First-principles data

Y3In in P63/mmc by r2SCAN meta-GGA → lowest plasma frequency ω_p along any direction 2.22 eV, ħω_p (largest principal component) 2.49 eV, plasma frequency along the a axis 2.22 eV, ω_p,b 2.22 eV, plasma frequency ω_p along c 2.49 eV, rms Fermi velocity 2.84 10⁵ m/s
cubic TaGe in P213 by r2SCAN meta-GGA → lowest plasma frequency ω_p along any direction 4.37 eV, ħω_p (largest principal component) 4.37 eV, plasma frequency along the a axis 4.37 eV, ω_p,b 4.37 eV, plasma frequency ω_p along c 4.37 eV, rms Fermi velocity 6.36 10⁵ m/s
cubic perovskite SrVO3 by r2SCAN meta-GGA → lowest plasma frequency ω_p along any direction 3.27 eV, ħω_p (largest principal component) 3.27 eV, plasma frequency along the a axis 3.27 eV, ω_p,b 3.27 eV, plasma frequency ω_p along c 3.27 eV, rms Fermi velocity 4.14 10⁵ m/s
FeB-type MnB in Pnma by r2SCAN meta-GGA → lowest plasma frequency ω_p along any direction 2.70 eV, ħω_p (largest principal component) 2.73 eV, plasma frequency along the a axis 2.72 eV, ω_p,b 2.73 eV, plasma frequency ω_p along c 2.70 eV, rms Fermi velocity 3.53 10⁵ m/s